Calculated properties

Ta2V2CN in P3m1, no. 156 / PBEsol / average volume per atom: 12 Å^3/atom
Al3PAs2 in Imm2, no. 44, ε_biax = +3% in the (001) plane / r²SCAN / energy difference ΔE with respect to the unstrained lattice: 14.71 meV/atom / direction-averaged in-plane stress σip (positive for tension): 3.461 GPa
La3SnO in Pm-3m, no. 221 / WC / electronic DOS in a window of about ±0.2 eV centered on the Fermi energy: 1.011 states/eV per atom
SrPbF6 in R-3, no. 148, keeping the BaPbF6 lattice / HSE06 / calculated minimum direct band gap: 5.200 eV
ZrNbGe2Sb2 in P4mm, -3% biaxial strain in the (001) plane, other dimensions held / PBEsol / electronic DOS in a window of about ±0.2 eV centered on the Fermi energy: 0.256 states/eV per atom / energy difference ΔE with respect to the unstrained lattice: 34.07 meV/atom / direction-averaged in-plane stress σip (positive for tension): -9.967 GPa
BaPb3Se4 in Cmmm, no. 65 / LDA (remark: without LO-TO splitting) / highest optical phonon frequency at Γ: 156 1/cm
GaAlB2N4 in Cm, no. 8 / PET-MAD-S 1.6 (machine-learned potential) / incompressibility: 274 GPa
MgCdZn3S5 in R3m, no. 160 / vdW-DF-cx / calculated minimum direct band gap: 1.721 eV